At the DFT (r2SCAN) level, the (11-20) InGaAsP surface (R3m) shows a specific surface energy of 0.69 J/m². According to DFT (r2SCAN), the (22-1) SrCa7Sc16Se32 surface (C2/m) has a specific surface energy of 0.42 J/m².